According to r²SCAN, a N_i center in bixbyite In2O3 in Ia-3 (total magnetic moment 2 μB for q = +1 and 1 μB for q = 0) (remark: such energies were too low in their lab check) has a vertical absorption energy for exciting an electron from the defect at charge 0 to the conduction band of 1.10 eV.

At the DD-r2SCAN level, a Ti_Hf center in ordered Hf0.5Zr0.5O2 in Pc (total magnetic moment 1 μB for q = -1 and 2 μB for q = -2) (remark: such values missed their lab check) shows a vertical absorption energy for exciting an electron from the defect at charge -2 to the conduction band of 1.94 eV.